First-principles data

| formula | space group | method | density of states N(E) averaged over approximately E_F ± 0.2 eV [states/eV per atom] |
|---|---|---|---|
| Sn2C3Si3 | P3m1 | GGA-PBEsol | 0.308 |